Calculated properties

CsLiNpCl6 (space group P-31c, trigonal) by r2SCAN+U → volume 34.5 Å³/atom
V3O5F (space group P21, monoclinic) by r2SCAN+U → net magnetic moment 0.44 μB/atom
Ag2CuInF6 (space group P21/c) by r2SCAN meta-GGA → plasma frequency 1.46 eV, rms Fermi velocity 1.87 ×10⁵ m/s, resistivity times mean free path 86.3 ×10⁻¹⁶ Ω m², lowest plasma frequency 1.41 eV, highest plasma frequency 1.49 eV, resistivity times mean free path along best axis 71.1 ×10⁻¹⁶ Ω m²
CsSr2OsO5 (space group Immm, orthorhombic) by r2SCAN meta-GGA → electron density of states mass 7.4 m_e, effective density of conduction states at 300 K 5e+20 per cm³, distance to the next conduction band of its spin 0.00 eV, hole mass 9.1 m_e, hole density of states mass 9.0 m_e, effective density of valence states at 300 K 6.7e+20 per cm³
Y3Pd2Al9 (space group Immm, orthorhombic) by r2SCAN meta-GGA → interband ε2 (3 eV) 16, interband ε2 (5 eV) 7.8
Hf3Mn2Al (space group P4/mmm) by r2SCAN meta-GGA → states at Fermi level with spin-orbit coupling 0.50 per eV per atom, cohesive energy with spin-orbit coupling 4.85 eV/atom
MgPd2Sn (space group P4/mmm, tetragonal) by r2SCAN meta-GGA → theoretical band gap 0.00 eV
AlPSe4 (space group I222) by r2SCAN+rVV10 shifted to the HSE06 gap → refractive index at long wavelengths 2.32, electronic permittivity 5.38, refractive index at 589 nm 2.45, birefringence at long wavelengths 0.218, birefringence at 589 nm 0.243, onset of direct absorption at 1 per μm 2.89 eV
TiNb3Al2C2 (space group P3m1) by r2SCAN meta-GGA → volume 14.3 Å³/atom
LaAgTiO4 (space group P4/nmm) by r2SCAN meta-GGA → electron mass (in the ab plane) 0.65 m_e, electron mass (along c) 1.7 m_e
Mg5RhPd4 (space group P4/mmm, tetragonal) by r2SCAN meta-GGA → mean Bader charge (Mg) 1.58 e, mean Bader charge (Rh) -1.75 e, mean Bader charge (Pd) -1.54 e
Zr3As (space group P42/n, tetragonal) by r2SCAN meta-GGA (remark: metallic, and in good metals electrons carry most of the heat) → electronic thermal conductivity by Wiedemann Franz at 300 K (PBEsol) 3.2 W/(m K), bulk over shear modulus 1.97, longitudinal sound speed 5.46 km/s, transverse sound speed 3.00 km/s, mean sound speed 3.35 km/s, Debye temperature 362 K, minimum lattice thermal conductivity 0.84 W/(m K)